DFT results

| formula | space group | system | method | remark | result |
|---|---|---|---|---|---|
| CrPdO2 | C2/m | under uniaxial strain of +3% in the [010] direction | DFT-PBE | doubtful: the average over energy may be far from the value at the Fermi level itself, and can even change the other way | D(E) averaged from about 0.4 eV below to about 0.4 eV above E_F 0.307 states/eV per atom |
| Zr2Si4C3Ge3 | P3m1 | - | DFT-PBE | - | D(E) averaged from about 0.4 eV below to about 0.4 eV above E_F 0.139 states/eV per atom |
| Ba3SrSi8 | Cmmm | -1.6% biaxial strain in the (001) plane | DFT-PBE | - | D(E) averaged from about 0.4 eV below to about 0.4 eV above E_F 0.495 states/eV per atom |
| tungsten telluride | Pmn2_1 | under uniaxial strain of -2% in the [010] direction | DFT-PBE | - | D(E) averaged from about 0.4 eV below to about 0.4 eV above E_F 0.260 states/eV per atom |
| Ge2SbAlTe5 | P3m1 | P3m1-ordered, unlike-pair fraction 30% | DFT-r2SCAN | - | D(E) averaged from about 0.4 eV below to about 0.4 eV above E_F 0.143 states/eV per atom |
| copper peroxide | Fd-3m | -2% (001) biaxial strain | DFT-PBE | - | D(E) averaged from about 0.4 eV below to about 0.4 eV above E_F 0.685 states/eV per atom; spin polarization P close to the Fermi level 47.25 %; maximum local spin moment 0.304 Bohr magnetons; strain energy per atom -2.089 meV/atom; ⟨σ_∥⟩ (tension positive) 0.150 GPa |
| Al9Sr5 | R-3m | +2% (0001) biaxial strain | r2SCAN+rVV10 | - | D(E) averaged from about 0.4 eV below to about 0.4 eV above E_F 0.404 states/eV per atom |
| KTe2Se6 | R-3m | - | DFT-PBEsol | - | D(E) averaged from about 0.4 eV below to about 0.4 eV above E_F 0.535 states/eV per atom |
| platinum digermanide | Pnnm | - | DFT-PBE | - | D(E) averaged from about 0.4 eV below to about 0.4 eV above E_F 0.352 states/eV per atom |
| SiNb2N3 | P-3m1 | -3.6% (0001) biaxial strain | DFT-PBE | - | D(E) averaged from about 0.4 eV below to about 0.4 eV above E_F 0.292 states/eV per atom; strain energy per atom 56.80 meV/atom; ⟨σ_∥⟩ (tension positive) -27.56 GPa |
| Ti6AlSiC4 | P-6m2 | +3% biaxial strain in the (0001) plane | optB88-vdW | - | D(E) averaged from about 0.4 eV below to about 0.4 eV above E_F 0.330 states/eV per atom; strain energy per atom 25.80 meV/atom; ⟨σ_∥⟩ (tension positive) 10.62 GPa |
| Al6C5 | C2/m | cell parameters taken from Hf6C5 | PBEsol+SOC | - | D(E) averaged from about 0.4 eV below to about 0.4 eV above E_F 0.380 states/eV per atom |
| Sc3C2F | P-3m1 | P-3m1-ordered, unlike-pair fraction 17% | DFT-PBEsol | - | D(E) averaged from about 0.4 eV below to about 0.4 eV above E_F 0.516 states/eV per atom; ΔE relative to the P-3m1 ordered structure (33% unlike pairs) 306.7 meV/atom |
| Ga2In4As3Sb3 | Amm2 | P = 3 GPa | PBE+D4 | - | D(E) averaged from about 0.4 eV below to about 0.4 eV above E_F 0.315 states/eV per atom |
| PbWSi2O8 | Imm2 | P = 5 GPa | DFT-PBEsol | - | D(E) averaged from about 0.4 eV below to about 0.4 eV above E_F 0.227 states/eV per atom |
| ordered Hf0.5Zr0.5Mo2N3 | C2/m | cell parameters taken from HfZrTi4N6 | PW91 | - | D(E) averaged from about 0.4 eV below to about 0.4 eV above E_F 0.546 states/eV per atom |
| ReMo3S8 | P-6m2 | +1% (0001) biaxial strain | PBE+D3(BJ) | - | D(E) averaged from about 0.4 eV below to about 0.4 eV above E_F 0.264 states/eV per atom; spin polarization P close to the Fermi level 17.21 %; strain energy per atom 1.458 meV/atom; ⟨σ_∥⟩ (tension positive) 1.871 GPa |
| Hf3CN2 | C2/m | - | DFT-PBEsol | - | D(E) averaged from about 0.4 eV below to about 0.4 eV above E_F 0.255 states/eV per atom; ΔE relative to the C2/m ordered structure (50% unlike pairs) 9.566 meV/atom |
| γ-FeTiH2 | Cmmm | - | DFT-PBE | - | D(E) averaged from about 0.4 eV below to about 0.4 eV above E_F 0.562 states/eV per atom; maximum local spin moment 1.192 Bohr magnetons |
| AgNi3Li3O8 | R-3m | P = 10 GPa | DFT-PBEsol | - | D(E) averaged from about 0.4 eV below to about 0.4 eV above E_F 0.523 states/eV per atom; spin polarization P close to the Fermi level 50.19 %; maximum local spin moment 0.573 Bohr magnetons |
| ordered Ta0.5Nb0.5O2 | Pmmm | - | DFT-PBEsol | - | D(E) averaged from about 0.4 eV below to about 0.4 eV above E_F 0.430 states/eV per atom |
| TlCsBr3 | Fm-3m | cell parameters taken from CsTlCl3 | DFT (LDA) | doubtful | D(E) averaged from about 0.4 eV below to about 0.4 eV above E_F 0.171 states/eV per atom |
| spinel V2LiO4 | - | -4.5% [001] uniaxial strain, lateral dimensions fixed | DFT (LDA) | - | D(E) averaged from about 0.4 eV below to about 0.4 eV above E_F 0.638 states/eV per atom; spin polarization P close to the Fermi level 47.61 %; maximum local spin moment 0.864 Bohr magnetons |
| AlFe2Mo | I4/mmm | under biaxial strain of +2.25% in the (001) plane, other dimensions fixed | DFT-PBEsol | - | D(E) averaged from about 0.4 eV below to about 0.4 eV above E_F 0.690 states/eV per atom; maximum local spin moment 1.198 Bohr magnetons; strain energy per atom 17.31 meV/atom; ⟨σ_∥⟩ (tension positive) 9.907 GPa |